Computed values

compound, case, functional, remark, binding energy (positive if bound) relative to 2 separate atoms of interstitial F 3.4 Å into the monoclinic HfO2 (Fermi level at mid-gap of monoclinic HfO2) [eV], binding energy (positive if bound) relative to 2 separate atoms of interstitial F 3.4 Å into the monoclinic HfO2 (Fermi level at the CBM of monoclinic HfO2) [eV]
an O vacancy with added 2 F near the interface of monoclinic HfO2(001) on amorphous SiO2, 0.7 Å into the monoclinic HfO2 from interface 1, DFT-HSE06, one site in one model; not checked against measurements, 4.89, 1.95